First-principles data

crystal, case, theory, remark, result
surface reaction IrHF5(ads) + H(ads) → IrF5(ads) + H2(ads) on Ir(111), -, r2SCAN+rVV10//rev-vdW-DF2, this method puts whole depositions too far uphill, reaction energy with each species adsorbed separately 0.40 eV
reaction MoO(EtCp)* → MoO* + (EtCp)* on Mo(110), -, r2SCAN+rVV10//rev-vdW-DF2, this method puts whole depositions too far uphill, reaction energy with each species adsorbed separately 0.46 eV
reaction HfI* + H* → Hf* + HI* on Si-terminated HfSi(210) (axes b < c < a), -, RPBE//rev-vdW-DF2, this method puts whole depositions too far uphill, reaction energy with each species adsorbed separately 2.22 eV
the reaction CH* + O* → OH* + C* on Ru(0001), -, r2SCAN+rVV10//rev-vdW-DF2, not checked against measurements, reaction energy with each species adsorbed separately 0.77 eV
"O-covered TiN(111) (1 ML O in the sites the next N layer would occupy), 1/3 of the O carrying H", "reaction O-H* + MoCp2H2 → O-MoH2(C5H5)* + CpH (MoCp2H2 = bis(cyclopentadienyl)dihydridomolybdenum), 0.93 nm² cell", RPBE//r2SCAN+rVV10, not checked against measurements, energy of the separated products relative to the separated reactants 1.20 eV
dissociation of adsorbed TaHF4 into TaF4* and H* on Al-terminated Al3Ta(110), -, optB88-vdW//rev-vdW-DF2, this method puts whole depositions too far uphill, reaction energy with each species adsorbed separately 0.32 eV
AlN(10-10) surface with one NH2 on every surface Al atom and one H on every surface N atom, "etch step *Al + *NH2 + HF(g) → *Al-F + NH3(g) (HF turning NH2 into NH3), 0.93 nm² cell", rev-vdW-DF2//r2SCAN+rVV10, not checked against measurements, energy of the separated products relative to the separated reactants -1.37 eV; final-state energy relative to the separated reactants (products still adsorbed) -1.72 eV; desorption energy of the gas-phase product 0.35 eV
Si3H8_ads + F_ads → SiH3SiH2SiH2_ads + HF_ads over IrSi(011) with Si termination (cell axes b < a < c), -, optB88-vdW//rev-vdW-DF2, not checked against measurements; an adsorbate has partly split, reaction energy with each species adsorbed separately -0.21 eV
dissociation of adsorbed H2 into 2 H adatoms on Rh(111) at an acetylacetonate coverage of 1.3 nm⁻², "1.57 nm² cell, acac: acetylacetonate", optB88-vdW//rev-vdW-DF2, not checked against measurements; it may split as it lands, reaction energy with each species adsorbed separately -0.52 eV
amorphous SiO2 with 4.1 OH/nm², "reaction O-H* + Si2H6 → O-SiH2(SiH3)* + H2, 1.45 nm² cell", optB88-vdW//r2SCAN+rVV10, not checked against measurements; one patch of a glass that a learned potential made; the slab has a lower form, "reaction energy to the adsorbed products, relative to the separated reactants -1.28 eV; energy of the separated products relative to the separated reactants -1.22 eV; desorption energy of the gaseous by-product 0.06 eV"
the reaction Ta(CH3OH)(CH3O)(NH)* → Ta(CH3O)(NH)* + CH3OH* on N-terminated ε-TaN(10-11), -, rev-vdW-DF2, this method puts whole depositions too far uphill, reaction energy with each species adsorbed separately -0.35 eV
surface reaction CH3CH2CH* → CH3CH2C* + H* on the Al-terminated γ-TiAl(110) surface, -, r2SCAN+rVV10//rev-vdW-DF2, not checked against measurements; the slab's lower magnetic state isn't used, reaction energy with each species adsorbed separately -0.43 eV